Computed values

We ran rev-vdW-DF2 on the reaction Rh(acac)(cod)* → Rh(CH3C(O)CHC(CH2)O)(cod)* + H* on Rh(111) precovered with 1.3 acac per nm² (1.57 nm² cell, acac: acetylacetonate, cod: 1,5-cyclooctadiene) and found that its C-H distance in the transition state (breaking bond) is 1.49 Å, its magnitude of the transition state's imaginary frequency (rigid slab) is 888 cm-1, its net Bader charge on the adsorbate in the transition state is -0.29 e and its zero-point correction to the forward barrier is -0.13 eV. We ran rev-vdW-DF2 on the surface reaction CH3CH2CH_ads → CH3CH2C_ads + H_ads on single-crystal Ru(10-11) and found that its C-H distance in the transition state (breaking bond) is 1.45 Å, its magnitude of the transition state's imaginary frequency (rigid slab) is 517 cm-1, its net Bader charge on the adsorbate in the transition state is -0.38 e and its zero-point correction to the forward barrier is -0.08 eV. When the reaction CH2C(O)CHC(C)O* + O* → CH2C(O)CC(C)O* + OH* on the Mo(321) surface is calculated with rev-vdW-DF2, the C-H distance in the transition state (breaking bond) is 1.60 Å, the H-O distance in the transition state (forming bond) is 1.16 Å, the magnitude of the transition state's imaginary frequency (rigid slab) is 1205 cm-1, the net Bader charge on the adsorbate in the transition state is -3.45 e and the zero-point correction to the forward barrier is -0.16 eV. When *CH3OH → *CH2OH + *H on Ir(111) predosed with fluorine to 13.6 atoms nm⁻² (lateral cell area: 1.03 nm²) is calculated with rev-vdW-DF2, the C-H distance in the transition state (breaking bond) is 1.51 Å, the magnitude of the transition state's imaginary frequency (rigid slab) is 516 cm-1, the net Bader charge on the adsorbate in the transition state is 0.45 e and the zero-point correction to the forward barrier is -0.11 eV.